DFT results

Crystal, Symmetry, Case, Theory, Remark, γ_surf [J/m²]
DyFe2B2, Fddd, (101) surface, DFT (r2SCAN), -, 1.9
Ba1 Bi2 Pb2, No. 139, (001) facet, r2SCAN+rVV10, -, 0.4
Ho1 O4 Ta1, No. 15, (010) facet, DFT (r2SCAN), -, 0.8
tetragonal Fe3B, No. 82, (110) facet, DFT (r2SCAN), -, 2.3
NbCrSi, P-62m, (20-21) surface, DFT (r2SCAN), -, 2.3
Ca3 Ge4 Ir4, No. 217, (211) facet, DFT (r2SCAN), -, 1.3
Al3 Ga3 Ta2, No. 115, (113) facet, DFT (r2SCAN), -, 1.8
pyrochlore Tm2Sn2O7, -, (111) facet, DFT (r2SCAN), may be polar, 1.6
RaZn2O3, Immm, (001) surface, DFT (r2SCAN), -, 0.9
Hf4 N5 Zr1, No. 87, (100) facet, DFT-PBEsol, -, 2.2
Ge10 Y11, No. 139, (112) facet, DFT (r2SCAN), -, 1.2
C2 Ga1 Zr4, No. 63, (001) facet, DFT (r2SCAN), -, 2.0
Mo3Zn2N, P4132, (210) surface, DFT (r2SCAN), -, 2.3
half-Heusler HoPtSb, -, (310) facet, r2SCAN+rVV10, -, 1.6
O8 Sc2 V3, No. 12, (201) facet, DFT (r2SCAN), -, 1.1
Mn5Ga6, C2/m, (42-1) surface, DFT (r2SCAN), -, 1.2
Ru1 Sb1 Ta1, No. 216, (111) facet, DFT (r2SCAN), may be polar, 2.1
MgGaAlTe4, I-4, (100) surface, DFT (r2SCAN), -, 0.4
Al4 O8 Pb1, No. 12, (20-1) facet, DFT (r2SCAN), -, 1.0
Mg4NiIn, Immm, "(013) surface, no spin", DFT (r2SCAN), -, 0.8
Gd2 In1 Ni2, No. 65, (010) facet, DFT (r2SCAN), -, 1.2
TiTa2Mo, Immm, (112) surface, DFT (r2SCAN), -, 2.5
Al1 Sb1 Te1 Zn1, No. 25, (001) facet, r2SCAN+rVV10, may be polar, 0.7
H-type La2Si2O7, No. 2, (001) facet, DFT (r2SCAN), -, 0.8
Bi1 Ca2 O4, No. 55, (221) facet, r2SCAN+rVV10, perhaps lowered by a distortion, 0.8
Ni3 Rh1 Si4, No. 31, "(210) facet, spin polarization neglected", DFT (r2SCAN), -, 1.7
As1 Ge1 P1 Zn1, No. 24, (100) facet, DFT (r2SCAN), -, 0.9
Cd1 Hg2 Se1 Te2, No. 36, (010) facet, DFT (r2SCAN), -, 0.2
B2 Co1 W2, No. 71, "(011) facet, spin polarization neglected", DFT (r2SCAN), -, 4.0
AgZn2GaS4, I-42m, (110) surface, DFT (r2SCAN), -, 0.5
Bi1 C1 Hf2, No. 166, (0001) facet, DFT (r2SCAN), -, 0.7
Pd2 Sr1 Zn2, No. 139, (101) facet, DFT (r2SCAN), -, 1.0